First-principles data

We ran r²SCAN on Sc4BiAsTe2 (P2/m) and found that its shear elastic modulus is 43.1 GPa, its Young's modulus of elasticity is 107 GPa, its lateral contraction ratio ν is 0.24, its ρ is 6.04 g/cm^3, its hydrostatic bulk modulus is 70.1 GPa and its elastic anisotropy (universal index) is 0.59. When tetragonal Pt₂SrP₂ (P4/nmm, no. 129) is calculated with r²SCAN, the 5d orbital population per Pt atom (occupied states) is 9.0, the centroid of the occupied Pt 5d PDOS (E_F = 0) is -4.04 eV, the 3p orbital population per P atom (occupied states) is 3.8 and the centroid of the occupied P 3p PDOS (E_F = 0) is -4.50 eV. When orthorhombic Ce₂Ra₂O₅ (Pbam, no. 55) is calculated with r²SCAN+U, the unsigned on-site spin magnetic moment (Ce, w/ SOC) is 0.78 Bohr magnetons. We ran r²SCAN+rVV10 on monoclinic C₁₇H₈Br₂O₃ (C2/c, no. 15) and found that its effective hole mass 12° away from the [101̄] direction is 2.2 m_e and its effective mass of holes in the plane normal to that direction is 3.5 m_e. When tetragonal CuPtW (P4/nmm, no. 129) is calculated with r²SCAN, the shear elastic modulus is 96.5 GPa, the Young's modulus of elasticity is 256 GPa, the lateral contraction ratio ν is 0.32, the ρ is 17.3 g/cm^3, the hydrostatic bulk modulus is 239 GPa and the elastic anisotropy (universal index) is 0.71. We ran HSE06 on cubic Cr₄BeCuSe₈ (F4̄3m, no. 216) and found that its computed band-gap energy is 0.00 eV. When monoclinic FeNaKBr₄ (P2₁, no. 4) is calculated with r²SCAN+U+rVV10, the distance to the convex hull is 56 meV/atom and the ρ is 3.44 g/cm^3. When BaYInBr6 (P-31c) is calculated with r²SCAN+rVV10, the mean Ba Bader volume is 29.0 Å3, the mean Y Bader volume is 14.8 Å3, the mean In Bader volume is 32.5 Å3 and the mean Br Bader volume is 43.2 Å3. We ran r²SCAN on hexagonal PtPdMg₄Si₂ (P6̄m2, no. 187) and found that its reflectivity for light of wavelength 450 nm is 49 %, its reflectivity for light of wavelength 550 nm is 50 %, its reflectivity for light of wavelength 633 nm is 51 % and its reflectivity for light of wavelength 650 nm is 51 %. We ran r²SCAN+rVV10 on orthorhombic Hg₃K₂Ge₂Se₈ (Aea2, no. 41) and found that its electron effective mass along a is 0.25 m_e, its electron effective mass along [010] is 0.25 m_e and its electron mass parallel to the c-axis is 0.55 m_e. We ran r²SCAN+rVV10 on triclinic C₉H₁₃Cl₃N₂O (P1̄, no. 2) and found that its average Bader charge of C is 0.33 e, its average Bader charge of H is 0.11 e, its average Bader charge of O is -1.27 e, its average Bader charge of N is -1.23 e and its average Bader charge of Cl is -0.25 e. We ran r²SCAN on orthorhombic SnTl₅Ca₆ (Cmmm, no. 65) and found that its formation energy from the elements is -0.56 eV atom⁻¹. When LaPd2Sn (Pnma) is calculated with r²SCAN, the abs(C_Q) for Pd is 145 MHz, the highest nuclear quadrupole resonance frequency of palladium is 38.9 MHz, the principal component of the electric field gradient at the tin site is 10.8 ×10²¹ V/m² and the asymmetry parameter η of the Sn EFG tensor is 0.46. When trigonal TlGe₂VBr₈ (P3̄, no. 147) is calculated with r²SCAN+U+rVV10, the nearest-neighbour bond length d(Ge–Br) is 2.40 Å, the nearest-neighbour bond length d(V–Br) is 2.54 Å and the nearest-neighbour bond length d(Tl–Br) is 3.45 Å. When K2Zn3SnAs4 (Cm) is calculated with r²SCAN+rVV10, the formation energy from the elements is -0.45 eV atom⁻¹. We ran HSE06 on LiCuPaS3 (P21/m) and found that its computed band-gap energy is 0.80 eV. We ran r²SCAN+rVV10 on monoclinic MnAsS₄ (C2/m, no. 12) and found that its shear elastic modulus is 26.6 GPa, its Young's modulus of elasticity is 65.7 GPa, its lateral contraction ratio ν is 0.23, its ρ is 3.71 g/cm^3, its hydrostatic bulk modulus is 30.1 GPa and its elastic anisotropy (universal index) is 7.3. When orthorhombic AlZnON (Pca2₁, no. 29) is calculated with r²SCAN, the pressure coefficient of the band gap dE_g/dP is 27.9 meV/GPa, the computed volumetric deformation potential of the energy gap is -4.94 eV, the computed V(∂E_g^dir/∂V) is -4.94 eV and the hydrostatic bulk modulus is 177 GPa. We ran r²SCAN on Sc8As3PSe3 (R-3m) and found that its average volume per atom is 21.2 A^3/atom. When hexagonal AlRh₃ (P6₃/mmc, no. 194) is calculated with r²SCAN, the plasma frequency is 3.80 eV, the RMS Fermi velocity is 3.16 ×10⁵ m/s, the figure of merit ρ_0λ is 12.2 ×10⁻¹⁶ Ω m², the minimum plasma frequency is 3.67 eV, the maximum Drude plasma frequency is 4.04 eV and the product of resistivity and electron mean free path along the most favourable axis is 10.1 ×10⁻¹⁶ Ω m². We ran r²SCAN+rVV10 on trigonal PuTlNaCl₆ (P3̄1c, no. 163) and found that its electron effective mass m_n* (density of states) is 12 m_e, its effective conduction band density of states (300 K) is 1e+21 per cm³, its energy offset of the next same-spin conduction band is 0.00 eV, its ΔE from CBM to opposite-spin CBM is 1.06 eV, its hole eff. mass is 2.8 m_e and its valence band DOS mass is 2.1 m_e. We ran r²SCAN on orthorhombic BeVH (Cmcm, no. 63) and found that its average Bader charge of V is 0.75 e, its average Bader charge of Be is 0.84 e and its average Bader charge of H is -0.70 e. We ran r²SCAN+rVV10 on orthorhombic N₂H₁₀P₂O₆ (Pccn, no. 56) and found that its electron mass parallel to the c-axis is 0.77 m_e, its electron effective mass along [010] is 0.80 m_e and its electron effective mass along a is 1.8 m_e. When Ag3Sb (Pmmn) is calculated with r²SCAN, the mean interband ε″ (800–2500 nm) is 37. When monoclinic NbTlCsBr₆ (C2/c, no. 15) is calculated with r²SCAN+rVV10 shifted to the HSE06 gap, the long-wavelength refractive index is 2.01, the high-frequency dielectric constant is 4.05, the index of refraction at 589 nm is 2.02, the birefringence Δn at long wavelengths is 0.153, the birefringence at 589 nm is 0.108 and the optical absorption edge at 1 μm⁻¹ (direct transitions only) is 1.54 eV. When CaBiNiO5 (P21/c) is calculated with r²SCAN+U, the distance to the convex hull is 156 meV/atom, the ρ is 5.34 g/cm^3 and the E_form (SOC) is -1.443 eV atom⁻¹. When K3Sc2US6 (C2/m) is calculated with r²SCAN, the nearest-neighbour bond length d(Sc–S) is 2.64 Å, the nearest-neighbour bond length d(U–S) is 2.80 Å and the nearest-neighbour bond length d(K–S) is 3.09 Å. When orthorhombic Bi₃AgBa₂ (Pmm2, no. 25) is calculated with r²SCAN+rVV10, the formation energy from the elements is -0.71 eV atom⁻¹. When orthorhombic Zr₆C₄Sb (Cmcm, no. 63) is calculated with r²SCAN, the mean interband ε″ (800–2500 nm) is 29. We ran r²SCAN+rVV10 on trigonal Ti₂CrTe₆ (P3̄m1, no. 164) and found that its on-site magnetic moment m_Cr is 2.97 Bohr magnetons. When the 99Ru nuclear gamma resonance (NGR) spectrum of triclinic Ru₁₀Sr₁₁O₃₃ (P1̄, no. 2) is calculated with r²SCAN, the ⟨δ⟩ relative to Ru metal is -0.18 mm/s. We ran r²SCAN on tetragonal Ag₄PtSc₅ (P4/mmm, no. 123) and found that its Fermi-level density of states is 0.65 per eV per atom.